First-principles data

Sc₂ReTc₃ in P6₃/mmc, hexagonal; r2SCAN meta-GGA; net moment 0.00 μB per atom
α-SrCN₂ (111) in Pnma, orthorhombic; r2SCAN meta-GGA; surface energy 0.58 J/m²
Ni3InGa2 in P-3m1; r2SCAN meta-GGA; density 9.03 g/cm³; energy above competing phases 89 meV/atom; cohesive energy 3.93 eV/atom; states at Fermi level 0.33 per eV per atom
BiS₂ in C2/m, monoclinic, wavelength: 530, thickness: 500, diameter: 5, bias: 0, gap: HSE06, bands: semilocal; a photodiode's simulation (drift-diffusion, with HSE06's gap and AMSET on r2SCAN's bands); photodiode bandwidth 11.31 GHz; quantum efficiency at 530 nm 100 %; bandwidth-efficiency product 11.25 GHz; saturation current density 4666.3 A/cm²
Al2SnTe in I-42d; HSE06 hybrid DFT; volume 30.3 Å³ per atom
ZnSnAs₂ in P4̄2c, tetragonal; r2SCAN+rVV10; density 5.56 g/cm³; energy above competing phases -96 meV/atom; cohesive energy 3.06 eV/atom [experiment: ZnSnAs2 (chalcopyrite, I-42d): density = 5.53 g/cm³ (pycnometric)]
BaBiFeTiO₆ in Pmc2₁, orthorhombic; r2SCAN+U; volume 13.0 Å³ per atom
Bi(CO₃)F (011) in Amm2, orthorhombic; r2SCAN+rVV10 (remark: may be polar); surface energy 0.86 J/m²
NO2F in Cc, (31-1) surface; r2SCAN+rVV10; surface energy 0.16 J/m²
HgGaAlSiAs₄ in I4̄, tetragonal, wavelength: 940, thickness: 600, diameter: 5, bias: 1.2, gap: HSE06, bands: hse06; AMSET (on HSE06's bands); mobility of electrons in the photodiode 2198.2 cm²/(V s); mobility of holes in the photodiode 224.6 cm²/(V s)
Cu₂BN (0001) in P3̄m1, trigonal; r2SCAN meta-GGA; work function 4.15 eV
BaSr2Ti2GeO9 in P4/mmm; HSE06 hybrid DFT; calculated least direct gap 3.67 eV; calculated band gap with spin-orbit coupling 3.29 eV
CuPN2 in I-42d, temperature: 300; HSE06 hybrid DFT; lattice thermal conductivity along c at 300 K by the Boltzmann equation in HSE06 21.44 W/(m K)
ZnSnO₂ in Pmn2₁, orthorhombic; TASK; calculated excess of the least direct gap over the band gap in TASK 0.28 eV
Ca3Al2Sb4 in Pnnm, temperature: 900, bands: hse06, carriers: holes, doping: 19; AMSET without the carriers' screening of phonons (r2SCAN's bands fitted to HSE06's, with spin-orbit coupling); Seebeck coefficient with 10¹⁹ holes per cm³ at 900 K by AMSET 243 μV/K; peak power factor with holes at 900 K by AMSET 4.5 μW/(cm K²); peak power factor with holes at 900 K by AMSET along the best axis 7.5 μW/(cm K²); ratio of the best axis's peak power factor with holes at 900 K by AMSET to the worst axis's at that doping 7.7; peak figure of merit with holes at 900 K for an assumed lattice 0.32
CdIn₇Ga₂ON₉ in P1, triclinic; r2SCAN meta-GGA; volume 14.7 Å³ per atom